Q: What does PBEsol give for Ti6N [P-31m] (+0.5% biaxial strain in the (0001) plane)?
A: The density of states within about 0.2 eV of the Fermi energy is 0.891 states/eV per atom, the E(ε) − E(0) is 0.626 meV/atom and the mean in-plane stress (negative in compression) is 1.305 GPa.

Task: estimate the PBEsol result for IrRhAl2 [Cmme, #67].
Answer: density of states within about 0.2 eV of the Fermi energy 0.496 states/eV per atom, G_Hill 74.16 GPa, Young's modulus (Voigt–Reuss–Hill average) 199.1 GPa, VRH Poisson's ratio 0.342, longitudinal wave velocity of the polycrystalline aggregate 5.421 km/s and vt (polycrystal) 2.654 km/s